Calculated properties

Crystal	Symmetry	Method	Resistivity times mean free path, ρλ (in the basal plane) [10⁻¹⁶ Ω m²]	Resistivity times mean free path, ρλ (along c) [10⁻¹⁶ Ω m²]
W2C	R-3m	PBEsol	7.590	10.75
CuIrW2	I4/mmm	r2SCAN	6.558	14.07